Calculated properties

| Crystal | Space group | System | Method | Remark | Result |
|---|---|---|---|---|---|
| surface reaction between Al(CH3)2* and MoCl4* giving Al(CH3)2Cl* and MoCl3* on molybdenum (110) | - | - | RPBE//rev-vdW-DF2 | this method puts whole depositions too far uphill | ΔrE for separately adsorbed species 0.54 eV |
| gas-phase reaction Mo(C6H6)2 → Mo(C6H6) + C6H6 | - | - | optB88-vdW//PBE0-D3(BJ) | not checked against measurements | ΔH_rxn at 298 K 336.2 kJ/mol |
| silicon (Si) | - | B_Si defect, charge state -1 | PBEsol (partly with r²SCAN force constants) + T-matrix | not checked against measurements | phonon-scattering resonance frequency f_res 6.4 THz |
| the first intermediate in the aqueous cleavage of the Si-Ge bond of SiH2(OH)-GeH3 (a cluster model of SiGe) by HF | - | 3 further explicit waters, etchant at 1 mol/L, associative path; at this point: adduct | ωB97M-V/SMD//B3LYP-D4 | - | WBI of the Si–Ge bond to the leaving group 0.92; IAO-derived charge of the silicon center 0.95 e; IAO-derived partial atomic charge on the Ge being displaced 0.12 e; Si–F Wiberg index for the newly created bond 0.35 |
| second TS of F⁻-induced Hf–O bond scission in aqueous Hf(OH)3-OHf(OH)3 (a molecular model of HfO2) | - | no further explicit waters, etchant at 1 mol/L, a path on which the metal first binds the new group; at this point: H transfer | B3LYP-D4/C-PCM | - | r(Hf–O_leaving) 2.120 Å; imaginary-mode frequency νi (magnitude) 1299 cm^-1 |
| a single Ga adatom on bare GaN(10-10) | - | - | transition-state theory on HSE06//r²SCAN+rVV10 with r²SCAN+rVV10's prefactor | the same calculation in r2SCAN+rVV10 missed its lab check on barriers | jump rate per path in the next-easiest direction after the easiest at 25 °C 2.8e-07 s⁻¹; jump rate per path in the next-easiest direction after the easiest at 100 °C 0.0020 s⁻¹; jump rate per path in the next-easiest direction after the easiest at 250 °C 47 s⁻¹; jump rate per path in the next-easiest direction after the easiest at 400 °C 13000 s⁻¹ |
| anatase-phase TiO2 with 1 Ti replaced by Gd and 1 O replaced by F in a cell of 8 formula units | - | minimum-energy configuration among those tried, stress σ = 0, SG Cm, ideal anatase axes a ≤ b | PBEsol on r²SCAN+rVV10 geometries | not checked against measurements | avg. O Born effective charge (BEC, aa component) -2.81 e; mean oxygen dynamical effective charge along the b axis -3.23 e; ⟨Z*cc⟩ of O -2.81 e; avg. F Born effective charge (BEC, aa component) -3.55 e; mean fluorine dynamical effective charge along the b axis -0.88 e; ⟨Z*cc⟩ of F -0.88 e |
| the gas-phase reaction Pt(MeCp)(CH3)3 → Pt(CH3)2 + cyclo[C(CH3)CHCH(CH3)CHCH] | - | - | rev-vdW-DF2//PBE0-D3(BJ) | the same calculation in ωB97M-V missed its lab check on main-group barriers | enthalpy of activation at 298 K for a single step 178.0 kJ/mol |
| gas-phase dissociative ionization e⁻ + Sn(OH)(acac) → Sn(acac) + OH⁺ + 2 e⁻ | - | acac: acetylacetonato | r²SCAN-D4//ωB97X-D3(BJ) | not checked against measurements | 0 K thermochemical limit for the reaction 16.99 eV |
| gas-phase dissociation Mo(NtBu)2Me⁺ → Mo(NtBu)Me + NtBu⁺ (rearranged) | - | - | ωB97M-V//ωB97X-D3(BJ) | not checked against measurements; the double hybrid and the other functionals disagree | dissociation energy D_0 4.08 eV |
| P substituting for Si at the Σ5 (310)[001] symmetric tilt grain boundary in fluorite CoSi2 | - | 1 solute atom per 0.89 nm² | DFT (PBEsol) | not checked against measurements; the fracture surfaces are metastable | Rice-Wang strengthening energy per solute atom (positive = strengthening, negative = embrittling), solute in its most stable site on either fracture surface -0.50 eV |
| amorphous indium-gallium oxide (1:1 In:Ga) | - | Ga atom (bonded to 4 O; 3.30 Å from the defect) at an O vacancy (charge 0; the missing O was bonded to 3 Ga; nearest metals Ga at 1.5 Å, Ga at 1.7 Å, Ga at 2.5 Å, In at 3.0 Å and Ga at 3.3 Å) | HSE06 on r²SCAN geometries | such values missed their lab check; a learned potential made the glass | ⁷¹Ga quadrupolar coupling constant C_Q 13.3 MHz |
| amorphous Al2O3 with 7.2 OH per nm² | - | Br atom (bonded to Ti; accepting an H bond from O; one of 2 alike) of intact adsorbed TiBr4, coverage 0.90 per nm² | r²SCAN+rVV10 | one small patch, and a learned potential made the glass; the surface is metastable, as it has a lower form; partly dissociated, with a bond stretched by over 18%; a bond of the surface opens | length of the Br–Ti bond 2.40 Å; H-bond distance as acceptor, measured to the H on the donor O 2.29 Å; height relative to the topmost heavy atom of the surface before adsorption 1.6 Å |
| monoclinic zirconia | - | Rh_Zr defect, spin-polarized, total moment 0 μB at charge state -1 and 1 μB at charge state -2 | r2SCAN meta-GGA | one charge is never the lowest (negative U); the carrier changes its orbital on the way; from an extrapolated curve; such barriers missed their lab check, and real ones can be far lower | classical barrier for electron capture at charge state -1 (configuration-coordinate diagram) 0.02 eV |
| isolated HfO2(111) slab of 5 cation planes built from the cubic P-43m phase | - | at -1.5% biaxial strain, bare, held to its symmetry | r²SCAN+rVV10 | not checked against measurements; keeps its phase only while its symmetry is held | avg. bond length (cation layer no. 1 from the +P surface) 2.166 Å; avg. bond length (cation layer no. 2 from the +P surface) 2.159 Å; avg. bond length (cation layer no. 3 from the +P surface) 2.159 Å; avg. bond length (cation layer no. 4 from the +P surface) 2.156 Å; avg. bond length (cation layer no. 5 from the +P surface) 2.162 Å |
| wurtzite ZnO | P63mc | Ga on Zn's site next to a vacancy of Zn, charge 0, spin 1/2, about C1 symmetry, nucleus: O with 4 Zn at 1.96 to 1.99 Å, 3.01 Å from the atom with the most spin, the higher in isotropic coupling's size of 2 such | r²SCAN on HSE06 geometries | in a test radical the isotropic part was over 25% off the all-electron value | isotropic part of the ¹⁷O hyperfine tensor -4.77 MHz; ¹⁷O anisotropic HFCC A_aniso (A∥ = A_iso + 2A_aniso) -7.28 MHz |
| polar orthorhombic (Pca21) ZrO2 with Sr on 3.12% of the cation sites and Mo on 3.12% of the cation sites | - | stress-free, one quasi-random Zr30SrMoO64 cell | DFT-LDA | not checked against measurements | direction-averaged optical permittivity 5.61 |
| gaseous InH(NEtMe)⁻ | - | singlet, anion of: (ethylmethylamido)hydridoindium | ωB97X-D3(BJ) | - | distance from central In to ligand H 1.891 Å; d(In–N) 2.153 Å; angle subtended at In by H and N 93 deg |
| La1 Ni2 Si2 | I4/mmm | structure optimized with r2SCAN | PBEsol + Boltzmann transport with a constant mean free path | the same calculation in r2SCAN missed its lab check | ordinary Hall coefficient for B ∥ a and ωcτ ≪ 1 at 295 K (RH < 0 for electrons) 1.58 ×10⁻¹⁰ m³/C; ordinary Hall resistivity per unit field ρH/B at 295 K for weak B along c (negative for electron-like conduction) -1.28 ×10⁻¹⁰ m³/C; directionally averaged low-field Hall coefficient R0 at T = 295 K 0.626 ×10⁻¹⁰ m³/C |
| gaseous Mg(SiH3)Cl | - | name: chloro(silyl)magnesium | ωB97M-V//ωB97X-D3(BJ) | - | proportion of Si 3p character in the vertically ionised molecular orbital 59 %; proportion of Mg 3s character in the vertically ionised molecular orbital 11 %; proportion of Cl 3p character in the vertically ionised molecular orbital 10 %; proportion of H 1s character in the vertically ionised molecular orbital 8 %; proportion of Si 3s character in the vertically ionised molecular orbital 4 %; proportion of the orbital losing an electron on vertical ionization that is not described by the free atoms' occupied shells 7 % |
| the gas-phase protolysis TaCl5 + H2O2 → Ta(OOH)Cl4 + HCl | - | - | transition-state theory with Eckart tunneling on ωB97M-V//ωB97X-D3(BJ) | this method missed its lab check on rates | log10 k at 100 °C (high-pressure limit, k in cm³ molecule⁻¹ s⁻¹) -16.1; log10 k at 200 °C (high-pressure limit, k in cm³ molecule⁻¹ s⁻¹) -15.6; log10 k at 300 °C (high-pressure limit, k in cm³ molecule⁻¹ s⁻¹) -15.3; log10 k at 400 °C (high-pressure limit, k in cm³ molecule⁻¹ s⁻¹) -15.0 |
| amorphous In-Ga oxide (In:Ga = 3:1) | - | In atom (bonded to 6 O; 2.74 Å from the defect) at interstitial H (charge -1; as a hydroxyl; nearest metals Ga at 2.5 Å, Ga at 2.5 Å, In at 2.5 Å, In at 2.6 Å and In at 2.7 Å) | r2SCAN meta-GGA | not checked against measurements; a learned potential made the glass; metals trap two of the electrons, and in HSE06 such forms are almost never as stable as charge +1; without the cell's charged background, about 0.2 eV higher per unit of positive charge; with the core hole its sign may differ | ΔEB(In 1s, initial state) with respect to the pristine-film In average 0.17 eV; initial-state ΔBE(In 1s) vs. the same atom without the defect -0.01 eV |
| dication [Au(C3H4N2)(OH)(H2O)2]²⁺ in water | - | square planar, singlet, ligand bound by 1 ring N, protonated at ring N; ligand, in any protonation state: pyrazole | ωB97M-V/SMD//B3LYP-D4 with no outer waters | - | highest occupied orbital eigenvalue εH -10.406 eV; energy of the lowest unoccupied molecular orbital (which may be diffuse) -1.810 eV; gas-to-solution transfer energy (continuum solvent model) -903.8 kJ/mol; dipole moment μ about the centre of mass 7.03 D |
| zinc blende GaN with Mg on 4.17% of the cation sites and Hf on 4.17% of the cation sites | - | stress-free, one quasi-random Ga44Mg2Hf2N48 cell | DFT-LDA | not checked against measurements | relative energy (wurtzite phase = 0) 24.5 meV per formula unit |
| AlN(10-10), with one NH2 on each top Al and one H on each top N, after adsorbing 6.5 HF per nm² | - | surface unit cell of 0.93 nm² | r²SCAN+rVV10 | from a provisional projection | average Al-N back-bond ICOHP before surface modification (bonds that stay intact, surface Al that receives 1 added F) -5.41 eV; ICOHP_avg,after of retained Al–N back bonds for surface Al coordinated by 1 added F -5.55 eV |
| gas-phase dissociation n-C6H14⁺ → CH3CHCH2CH2CH2CH3 + H⁺ | - | parent molecule: hexane | ωB97M-V//ωB97X-D3(BJ) | not checked against measurements | dissociation energy D_0 7.74 eV |
| β-Si3N4(0001) with 6.0 OH and 6.0 NH per nm², carrying the product of Mo(CO)6 → Mo(CO)5* + CO | - | reaction Mo(CO)5* + H2 → Mo(CO)5(H2) (which leaves the surface), 1.50 nm² surface unit cell | optB88-vdW//r²SCAN+rVV10 | not checked against measurements; the saddle may be that of another motion; the slab has a lower form | reaction barrier from the adsorbed state 0.65 eV; transition-state energy referenced to the reactants at infinite separation 0.54 eV |
| amorphous In-Ga oxide (In:Ga = 1:5) | - | Ga atom (neighbours O at 1.93, 1.97, 1.98 and 2.00 Å; H at 1.62 Å; nearest metal Ga at 2.99 Å; 1.62 Å from the defect) at an O vacancy holding one H (charge -1; as H on metal; the missing O was bonded to 3 Ga; nearest metals Ga at 1.6 Å, In at 1.8 Å, Ga at 2.1 Å, Ga at 3.1 Å and Ga at 3.4 Å) | LAK ΔSCF on r²SCAN geometries | not checked against measurements; a learned potential made the glass; metals trap two of the electrons, and in HSE06 such forms are almost never as stable as charge +1; without the cell's charged background, about 0.2 eV higher per unit of positive charge | Ga 2p core-level binding energy shift relative to the Ga average in the defect-free film 0.16 eV |
| clean amorphous InGaZnO4 surface | - | Cl atom (in Cl5Si2; bonded to Si; one of 4 alike) of reacted Si2Cl6 (split into Cl5Si2 (on O and Zn) and Cl (on Ga)), surface concentration Γ = 0.86 nm⁻² | r²SCAN ΔSCF on r²SCAN+rVV10 geometries | not checked against measurements; one small patch, and a learned potential made the glass; other products may be lower | Cl 2p3/2 binding energy shift relative to Cl bonded to Si in gas-phase Si2Cl6 -0.77 eV; initial-state component of the Cl 2p3/2 binding energy shift with respect to Cl bound to Si in gaseous Si2Cl6 0.26 eV; final-state term of ΔBE(Cl 2p3/2) vs. gas-phase Si2Cl6 (reference Cl bonded to Si) -1.03 eV |
| gas-phase reaction Ti(OMe)3(OtBu) → Ti(OMe)2(OtBu) + OMe | - | - | a collision-limit estimate on ωB97M-V//PBE0-D3(BJ) | not checked against measurements; unsure, as CCSD(T) disagrees | log10 of an upper bound on the high-pressure rate constant in s⁻¹ at 200 °C -21.5; log10 of an upper bound on the high-pressure rate constant in s⁻¹ at 300 °C -14.3; log10 of an upper bound on the high-pressure rate constant in s⁻¹ at 400 °C -9.2 |
| encounter complex of W(CO)5 and SiH2Cl2 en route to the oxidative-addition product W(SiH2Cl)Cl(CO)5 in the gas phase | - | total electron spin 0 | r²SCAN-D4//ωB97X-D3(BJ) | not checked against measurements | enthalpy relative to the separated reactants at 298 K -85.2 kJ/mol |
| cleavage of cyclo[CH(SiI3)CHCHCHCH]* to give C5H5* and SiI3* over Si-terminated PtSi(011) (unit cell with b < a < c) | - | - | harmonic transition-state theory on RPBE//rev-vdW-DF2 | a pose with a barely broken bond is lower | log10 of the reverse rate constant in s⁻¹ at 300 °C, per site at unit coverages 1.1 |